intermetallic Dy2Fe14Al3 [R-3m] was studied in DFT-r2SCAN, where its theoretical density equals 7.37 g/cm³, its energy relative to competing phases equals 86 meV atom⁻¹ and its DOS(E_F) equals 0.85 per eV per atom.

intermetallic Ag7Ga5 [C2/m] was studied in r2SCAN+rVV10, where its theoretical density equals 9.17 g/cm³, its energy relative to competing phases equals 40 meV atom⁻¹, its cohesive energy (E_coh) equals 3.09 eV per atom and its DOS(E_F) equals 0.27 per eV per atom.

Within r2SCAN+rVV10, cobalt ditelluride (CoTe2) [P-3m1] is found to have a theoretical density of 7.74 g/cm³, an energy relative to competing phases of 21 meV atom⁻¹, a cohesive energy (E_coh) of 3.50 eV per atom and a DOS(E_F) of 0.45 per eV per atom. Experiment gives CoTe2 (marcasite, Pnnm) a density of 8 g/cm³ (from X-ray cell) and a cohesive energy of 3.1 eV per atom (atomization enthalpy at 298 K, emf cell).

Within DFT-r2SCAN, Y2Cu3Si (yttrium copper silicide) [P21/m] is found to have a theoretical density of 6.14 g/cm³, an energy relative to competing phases of 28 meV atom⁻¹, a cohesive energy (E_coh) of 4.56 eV per atom and a DOS(E_F) of 0.40 per eV per atom.

intermetallic TiNi3Al2 [P-3m1] was studied in DFT-PBEsol, where its theoretical density equals 6.32 g/cm³, its energy relative to competing phases equals 11 meV atom⁻¹ and its DOS(E_F) equals 0.59 per eV per atom.

Pd5Se4 [P21/c] was studied in DFT-r2SCAN, where its theoretical density equals 8.32 g/cm³, its energy relative to competing phases equals 31 meV atom⁻¹, its cohesive energy (E_coh) equals 3.73 eV per atom and its DOS(E_F) equals 0.39 per eV per atom.

aluminum monosulfide (AlS) [R-3m] was studied in r2SCAN+rVV10, where its theoretical density equals 2.09 g/cm³, its energy relative to competing phases equals 63 meV atom⁻¹ and its cohesive energy (E_coh) equals 4.40 eV per atom.

intermetallic HfMnIr2 [P4/mmm] was studied in DFT-r2SCAN, where its theoretical density equals 16.45 g/cm³, its energy relative to competing phases equals -75 meV atom⁻¹, its cohesive energy (E_coh) equals 6.80 eV per atom and its DOS(E_F) equals 0.29 per eV per atom.

tsumoite (bismuth monotelluride) was studied in rev-vdW-DF2, where its theoretical density equals 8.01 g/cm³, its energy relative to competing phases equals 4 meV atom⁻¹ and its DOS(E_F) equals 0.03 per eV per atom. Experimentally, BiTe (P-3m1) has a density of 8.16 g/cm³ (tsumoite, natural mineral, directly measured).

Sc2AsSe [R-3m] was studied in DFT-PBEsol, where its theoretical density equals 5.12 g/cm³, its energy relative to competing phases equals 7 meV atom⁻¹ and its DOS(E_F) equals 0.41 per eV per atom.

Within r2SCAN+rVV10, AgMgGaTe3 (silver magnesium gallium telluride) [C222] is found to have a theoretical density of 5.18 g/cm³, an energy relative to competing phases of 28 meV atom⁻¹ and a cohesive energy (E_coh) of 3.10 eV per atom.

Cu16S32Sn7TiZn8 [Cm] was studied in r2SCANh, where its theoretical density equals 4.53 g/cm³ and its energy relative to competing phases equals 11 meV atom⁻¹.

ordered Ba1.5Sr1.5SbN [R-3m] was studied in DFT-r2SCAN, where its theoretical density equals 5.11 g/cm³, its energy relative to competing phases equals 46 meV atom⁻¹ and its cohesive energy (E_coh) equals 3.67 eV per atom.

Within HSE06+D3, (SF6)(SeF6)7 [R-3] is found to have a theoretical density of 3.05 g/cm³ and an energy relative to competing phases of 0 meV atom⁻¹.

Within r2SCAN+rVV10, intermetallic Pt2Cu3 [R-3m] is found to have a theoretical density of 14.71 g/cm³, an energy relative to competing phases of 35 meV atom⁻¹, a cohesive energy (E_coh) of 5.03 eV per atom and a DOS(E_F) of 0.36 per eV per atom.

Co2AlGe2 (cobalt aluminum germanide) [P-3m1] was studied in DFT-r2SCAN, where its theoretical density equals 7.28 g/cm³, its energy relative to competing phases equals 81 meV atom⁻¹, its cohesive energy (E_coh) equals 4.34 eV per atom and its DOS(E_F) equals 0.34 per eV per atom.

Within optB86b-vdW, CuTa2S4 [Pmn21] is found to have a theoretical density of 7.34 g/cm³, an energy relative to competing phases of -4 meV atom⁻¹ and a DOS(E_F) of 0.31 per eV per atom.

Mn31NbN32 (manganese niobium nitride) [I4/mmm] was studied in DFT-r2SCAN, where its theoretical density equals 6.25 g/cm³, its cohesive energy (E_coh) equals 4.66 eV per atom and its DOS(E_F) equals 0.303 per eV per atom.

Within r2SCAN+rVV10, β′-lithium zirconium phosphate is found to have a theoretical density of 3.23 g/cm³, an energy relative to competing phases of -13 meV atom⁻¹ and a cohesive energy (E_coh) of 6.22 eV per atom. Measurements on LiZr2(PO4)3 (phase not stated) find a density of 3.14 g/cm³ (single crystal, directly measured density).

Within DFT-r2SCAN, Nb2B (niobium boride) [I4/mcm] is found to have a theoretical density of 7.92 g/cm³, an energy relative to competing phases of 91 meV atom⁻¹, a cohesive energy (E_coh) of 6.83 eV per atom and a DOS(E_F) of 0.55 per eV per atom.

GeIrSe [P21/c] was studied in r2SCAN+rVV10, where its theoretical density equals 10.65 g/cm³, its energy relative to competing phases equals 65 meV atom⁻¹ and its cohesive energy (E_coh) equals 5.20 eV per atom.

Within r2SCAN+rVV10, pyrochlore lutetium pyrogermanate is found to have a theoretical density of 8.59 g/cm³, an energy relative to competing phases of -65 meV atom⁻¹ and a cohesive energy (E_coh) of 6.30 eV per atom.

Within r2SCAN+rVV10, Na3BiO4 (sodium bismuth oxide) [P2/c] is found to have a theoretical density of 5.56 g/cm³, an energy relative to competing phases of -76 meV atom⁻¹ and a cohesive energy (E_coh) of 3.74 eV per atom.

CF5NS2 [P-1] was studied in r2SCAN+rVV10, where its theoretical density equals 2.37 g/cm³, its energy relative to competing phases equals 324 meV atom⁻¹ and its cohesive energy (E_coh) equals 3.63 eV per atom.

Fe2Ga2Se5 [P-3m1] was studied in r2SCAN+rVV10, where its theoretical density equals 5.42 g/cm³ and its cohesive energy (E_coh) equals 3.75 eV per atom.

Within DFT-r2SCAN, intermetallic PdSn2 [Pnnm] is found to have a theoretical density of 8.39 g/cm³, an energy relative to competing phases of 38 meV atom⁻¹, a cohesive energy (E_coh) of 3.84 eV per atom and a DOS(E_F) of 0.40 per eV per atom.

Within r2SCAN+U, C15Co16GeO48 [R32] is found to have a theoretical density of 4.29 g/cm³ and an energy relative to competing phases of 26 meV atom⁻¹.

Within DFT-r2SCAN, PrPd2Cu2Ag [Imm2] is found to have a theoretical density of 9.64 g/cm³, an energy relative to competing phases of -32 meV atom⁻¹ and a DOS(E_F) of 0.25 per eV per atom.

Within r2SCAN+rVV10, ZrSnI6 [P-31c] is found to have a theoretical density of 4.89 g/cm³, an energy relative to competing phases of -16 meV atom⁻¹ and a cohesive energy (E_coh) of 3.12 eV per atom.

Within r2SCANh, In31AlN32 (indium aluminum nitride) [Pm-3m] is found to have a theoretical density of 8.48 g/cm³ and an energy relative to competing phases of 192 meV atom⁻¹.

Within DFT-r2SCAN, intermetallic Dy3Cu2Ga3 [Cmcm] is found to have a theoretical density of 8.62 g/cm³, an energy relative to competing phases of 19 meV atom⁻¹ and a DOS(E_F) of 0.56 per eV per atom.

intermetallic ThCu4Ag [F-43m] was studied in DFT-r2SCAN, where its theoretical density equals 10.47 g/cm³, its energy relative to competing phases equals -20 meV atom⁻¹, its cohesive energy (E_coh) equals 4.23 eV per atom and its DOS(E_F) equals 0.51 per eV per atom.